Simulation summary

At the r²SCAN on HSE06 geometries level, N on B's site next to a vacancy of B in h-BN (P63/mmc) (at the measured lattice, charge -2, spin 1/2, about C1 symmetry) shows a total spin population on the B atoms of 0.21 electrons and a total spin population on the N atoms of 0.79 electrons.